When PbSrSn2O6 (space group P-6m2, No. 187) is calculated with r2SCAN meta-GGA, the lattice parameter along the a axis is 5.681 angstrom, the lattice parameter c is 5.440 angstrom, the volumetric mass density is 6.860 g/cm³, the mean distance to the closest neighbouring atom is 2.233 angstrom, the shortest bond length from Sn to its first coordination sphere is 2.079 angstrom and the first-shell Sn bond distance (max.) is 2.084 angstrom. We ran DFT (PBE) on TaW (space group Cmmm, No. 65) (+1% axial strain in the [010] direction) and found that its lattice parameter along the a axis is 3.231 angstrom, its lattice constant b is 4.668 angstrom, its lattice parameter c is 4.536 angstrom, its volumetric mass density is 17.71 g/cm³, its mean distance to the closest neighbouring atom is 2.784 angstrom and its shortest bond length from W to its first coordination sphere is 2.784 angstrom. We ran DFT (PBEsol) on ZrNb7 (space group P2/m, No. 10) (-2.25% (100) biaxial strain) and found that its lattice parameter along the a axis is 2.993 angstrom, its lattice constant b is 9.029 angstrom, its lattice parameter c is 5.329 angstrom, its volumetric mass density is 8.682 g/cm³, its mean distance to the closest neighbouring atom is 2.750 angstrom and its shortest bond length from Nb to its first coordination sphere is 2.720 angstrom. When Cu2In2S3Se (space group C2, No. 5) (-0.5% (001) biaxial strain) is calculated with DFT (PBEsol), the lattice parameter along the a axis is 12.42 angstrom, the lattice constant b is 5.526 angstrom, the lattice parameter c is 5.582 angstrom, the volumetric mass density is 5.141 g/cm³, the mean distance to the closest neighbouring atom is 2.343 angstrom and the shortest bond length from Cu to its first coordination sphere is 2.268 angstrom. We ran rev-vdW-DF2 on ScGe2SbTe5 (space group P3m1, No. 156) (+1% (0001) biaxial strain) and found that its lattice parameter along the a axis is 4.257 angstrom, its lattice parameter c is 16.91 angstrom, its volumetric mass density is 5.944 g/cm³, its mean distance to the closest neighbouring atom is 2.940 angstrom, its shortest bond length from Sc to its first coordination sphere is 2.898 angstrom and its first-shell Sc bond distance (max.) is 3.023 angstrom. When Sr2MnO4 (space group I4/mmm, No. 139) (+2% axial strain in the [110] direction) is calculated with r2SCAN meta-GGA, the lattice parameter along the a axis is 3.819 angstrom, the lattice parameter c is 12.45 angstrom, the volumetric mass density is 5.381 g/cm³, the mean distance to the closest neighbouring atom is 2.085 angstrom, the shortest bond length from O to its first coordination sphere is 1.909 angstrom and the first-shell O bond distance (max.) is 1.933 angstrom. In the lab, unstrained Sr2MnO4 (β, K2NiF4 type, I4/mmm) shows a = 3.787, c = 12.496 Å (data taken at 300 and 4.2 K, neutron powder diffraction). When zirconium(IV) silicate (space group Cmmm, No. 65) (at a pressure of 6 GPa) is calculated with DFT (PBE), the lattice parameter along the a axis is 6.364 angstrom, the lattice constant b is 6.547 angstrom, the lattice parameter c is 2.963 angstrom, the volumetric mass density is 4.931 g/cm³ and the mean distance to the closest neighbouring atom is 1.851 angstrom. Experiment gives ZrSiO4 (zircon, I41/amd) at ambient pressure a density of 4.7 g/cm³ (mineral). When mercury gallium sulfide (space group P-42m, No. 111) is calculated with DFT (PBE), the lattice parameter along the a axis is 5.282 angstrom, the lattice parameter c is 5.924 angstrom, the volumetric mass density is 4.704 g/cm³ and the mean distance to the closest neighbouring atom is 2.360 angstrom. As measured, HgGa2S4 (defect chalcopyrite, I-4) has a density of 5 g/cm³. When NiCu2Al3 (space group P-3m1, No. 164) is calculated with DFT (PBE), the lattice parameter along the a axis is 4.172 angstrom, the lattice parameter c is 5.116 angstrom, the volumetric mass density is 5.744 g/cm³ and the mean distance to the closest neighbouring atom is 2.532 angstrom. When alpha-titanium aluminium carbide 312 (+0.75% (0001) biaxial strain) is calculated with DFT (PBEsol), the lattice parameter along the a axis is 3.074 angstrom, the lattice parameter c is 18.44 angstrom, the volumetric mass density is 4.282 g/cm³, the mean distance to the closest neighbouring atom is 2.223 angstrom, the shortest bond length from C to its first coordination sphere is 2.067 angstrom and the first-shell C bond distance (max.) is 2.187 angstrom. Measurements on unstrained Ti3AlC2 (312 MAX phase, P63/mmc) find a = 3.075 Å and a density of 4.2 g/cm³. When a nanosheet of SnPt2S2Te3Se (-1.2% uniaxial strain along the shortest lattice vector) is calculated with r2SCAN meta-GGA, the lattice parameter along the a axis is 6.517 angstrom, the lattice constant b is 6.601 angstrom, the mean distance to the closest neighbouring atom is 2.525 angstrom, the height difference Δz between the highest and lowest atoms is 3.236 angstrom, the shortest bond length from S to its first coordination sphere is 2.393 angstrom and the first-shell S bond distance (max.) is 2.584 angstrom. When cubic perovskite strontium zirconium trioxide (at a pressure of 6 GPa) is calculated with DFT (PBEsol), the lattice parameter along the a axis is 4.087 angstrom, the volumetric mass density is 5.517 g/cm³, the mean distance to the closest neighbouring atom is 2.213 angstrom, the shortest bond length from Sr to its first coordination sphere is 2.890 angstrom, the first-shell Sr bond distance (max.) is 2.890 angstrom and the volume change is -3.329 %. In the lab, SrZrO3 (cubic perovskite, Pm-3m) at ambient pressure shows a = 4.154 Å (high-temperature phase, stable above 1360 K). In the lab, SrZrO3 (cubic, Pm-3m) at ambient pressure shows a density of 5.48 g/cm³ (theoretical (X-ray) density). When Ba2Mn7F18 (space group P-1, No. 2) is calculated with PBE+U, the lattice parameter along the a axis is 7.324 angstrom, the lattice constant b is 7.643 angstrom and the lattice parameter c is 7.899 angstrom. When CdHgO2 (space group P4/mmm, No. 123) (+3% (001) biaxial strain) is calculated with DFT (PBE), the lattice parameter along the a axis is 3.546 angstrom, the lattice parameter c is 4.675 angstrom, the volumetric mass density is 9.742 g/cm³, the mean distance to the closest neighbouring atom is 2.338 angstrom, the shortest bond length from Cd to its first coordination sphere is 2.338 angstrom and the first-shell Cd bond distance (max.) is 2.508 angstrom. When Sr3Mo2CoO9 (space group Cmcm, No. 63) is calculated with PBE+U, the lattice parameter along the a axis is 5.808 angstrom, the lattice constant b is 9.914 angstrom and the lattice parameter c is 13.91 angstrom. When Sn2Cd2Se3Te (space group Pmmm) is calculated with DFT (PBE), the lattice parameter along the a axis is 4.248 angstrom, the lattice constant b is 5.935 angstrom, the lattice parameter c is 8.552 angstrom, the volumetric mass density is 6.368 g/cm³, the mean distance to the closest neighbouring atom is 2.948 angstrom and the shortest bond length from Sn to its first coordination sphere is 2.927 angstrom. We ran DFT-LDA on TiNbAl6 (space group C2/m) and found that its lattice parameter along the a axis is 9.322 angstrom, its lattice constant b is 3.783 angstrom, its lattice parameter c is 7.572 angstrom, its volumetric mass density is 4.121 g/cm³, its mean distance to the closest neighbouring atom is 2.671 angstrom and its conventional unit cell angle β is 114.0 degrees. When vanadium trichloride (space group R-3, No. 148) (at a pressure of 6 GPa) is calculated with PBE+D3(BJ), the lattice parameter along the a axis is 5.677 angstrom, the lattice parameter c is 15.98 angstrom, the volumetric mass density is 3.514 g/cm³, the mean distance to the closest neighbouring atom is 2.329 angstrom, the shortest bond length from V to its first coordination sphere is 2.329 angstrom and the first-shell V bond distance (max.) is 2.331 angstrom. In experiments on VCl3 (FeCl3 type, R-3) at ambient pressure, a = 6.045 Å (X-ray powder diffraction). In experiments on VCl3 (R-3) at ambient pressure, the density is 2.82 g/cm³ (293 K, pyknometry). When MgMn3Zn4O8 (space group Cm, No. 8) is calculated with PBE+U, the lattice parameter along the a axis is 11.55 angstrom, the lattice constant b is 6.708 angstrom, the lattice parameter c is 5.357 angstrom and the conventional unit cell angle β is 90.10 degrees. When Ta4C5 (space group I4/m, No. 87) (-2% (001) biaxial strain) is calculated with DFT (PBE), the lattice parameter along the a axis is 6.909 angstrom, the lattice parameter c is 4.430 angstrom, the volumetric mass density is 12.31 g/cm³, the mean distance to the closest neighbouring atom is 2.132 angstrom, the shortest bond length from C to its first coordination sphere is 2.128 angstrom and the first-shell C bond distance (max.) is 2.216 angstrom. We ran DFT (PBEsol) on PbTiO2Se (space group Pmm2, No. 25) and found that its lattice parameter along the a axis is 3.691 angstrom, its lattice constant b is 5.049 angstrom, its lattice parameter c is 4.698 angstrom, its volumetric mass density is 6.943 g/cm³ and its mean distance to the closest neighbouring atom is 2.147 angstrom. When Hf2Zr2TiN5 (space group R-3m) (+1% biaxial strain in the (0001) plane) is calculated with DFT (PBEsol), the lattice parameter along the a axis is 3.191 angstrom, the lattice parameter c is 38.34 angstrom, the volumetric mass density is 9.682 g/cm³, the mean distance to the closest neighbouring atom is 2.228 angstrom, the shortest bond length from N to its first coordination sphere is 2.192 angstrom and the first-shell N bond distance (max.) is 2.301 angstrom. We ran DFT (PBEsol) on a nanosheet of BiSbSTe2 and found that its lattice parameter along the a axis is 4.156 angstrom, its mean distance to the closest neighbouring atom is 2.908 angstrom and its height difference Δz between the highest and lowest atoms is 7.183 angstrom. We ran DFT (PBE) on Co5Ni5B2 (space group F-43m, No. 216) and found that its lattice parameter along the a axis is 9.847 angstrom.